DFT results

[r2SCAN+rVV10] La3AsS2 (space group Immm): unscreened intraband plasma energy = 4.79 eV, smallest principal value of unscreened ħω_p = 4.64 eV, ħω of the lowest plasmon = 1.74 eV, above-plasmon transparency window width = 0.09 eV, opaque-surface solar absorptance α_sol = 51 %, T_vis of a 10 nm film = 74 %
[r²SCAN] AgAu3Sn2 (space group Cmcm, No. 63): unscreened intraband plasma energy = 5.70 eV, smallest principal value of unscreened ħω_p = 5.38 eV, ħω of the lowest plasmon = 9.88 eV, plasmonic figure of merit −ε′/ε″ at 633 nm = 0.71, opaque-surface solar absorptance α_sol = 26 %, T_vis of a 10 nm film = 21 %
[r²SCAN] Sc2Au2Ga (space group P4/mbm, No. 127): unscreened intraband plasma energy = 4.23 eV, smallest principal value of unscreened ħω_p = 3.07 eV, ħω of the lowest plasmon = 12.60 eV, plasmonic figure of merit −ε′/ε″ at 633 nm = 0.10, opaque-surface solar absorptance α_sol = 37 %, T_vis of a 10 nm film = 24 %
[r2SCAN+rVV10] Y3ZnTe2 (space group Immm, No. 71): unscreened intraband plasma energy = 2.90 eV, smallest principal value of unscreened ħω_p = 2.53 eV, ħω of the lowest plasmon = 14.62 eV, opaque-surface solar absorptance α_sol = 56 %, T_vis of a 10 nm film = 46 %, width of the hyperbolic region = 0.00 eV
[r²SCAN] Sc4AuSiC2 (space group P-6m2, No. 187): unscreened intraband plasma energy = 3.35 eV, smallest principal value of unscreened ħω_p = 1.13 eV, ħω of the lowest plasmon = 12.61 eV, opaque-surface solar absorptance α_sol = 48 %, T_vis of a 10 nm film = 22 %, width of the hyperbolic region = 0.28 eV
[r²SCAN] ZrTi2 (space group Cmcm, No. 63): unscreened intraband plasma energy = 2.51 eV, smallest principal value of unscreened ħω_p = 2.36 eV, ħω of the lowest plasmon = 9.34 eV, opaque-surface solar absorptance α_sol = 39 %, T_vis of a 10 nm film = 17 %, width of the hyperbolic region = 0.00 eV
[r²SCAN] Pd6Ag2S (space group Fm-3m): unscreened intraband plasma energy = 2.24 eV, opaque-surface solar absorptance α_sol = 45 %, T_vis of a 10 nm film = 35 %, average interband ε₂ between 800 and 2500 nm = 47
[r²SCAN] TiTaPdCu (space group P4mm, No. 99): unscreened intraband plasma energy = 4.24 eV, smallest principal value of unscreened ħω_p = 3.29 eV, ħω of the lowest plasmon = 15.11 eV, opaque-surface solar absorptance α_sol = 43 %, T_vis of a 10 nm film = 17 %, width of the hyperbolic region = 0.00 eV